Computed values

W(110), with half a layer of O in threefold hollows (2×1), surface W atom (bonded to 2 O and 10 W, and to F of the adsorbate; 1.2 Å below the adsorbate-free surface's top heavy atom) beside reacted MoF6 (split into F5Mo (on O and W) and F (on W)), coverage 0.88 per nm²
functional: RPBE ΔSCF on r²SCAN+rVV10 geometries
remark: its lab check passed, but had no case like this; other products may be lower
core-level W 4f7/2 binding energy (from the Fermi level, calibrated to one measured line): 31.80 eV
core-level W 4f7/2 binding-energy shift (relative to the substrate's own line): 0.40 eV